formula & system & theory & remark & (0/−) thermodynamic transition level above the valence band edge [eV] & pressure dependence of the (0/-1) level above E_V, d(E_T − E_V)/dP [meV/GPa] & ∂(E_CBM − ε(0/-1))/∂P [meV/GPa] \\
\hline
4H-silicon carbide & complex of a Ga dopant on a Si site and a B dopant on a C site, lowest-energy configuration for each charge state & r2SCAN & not checked against measurements & 0.72 & 1 & 1 \\